With SevenNet-0 (machine-learned potential), we obtain for CdCu₇ (space group No. 225) a formation energy per atom of 0.09 eV per atom.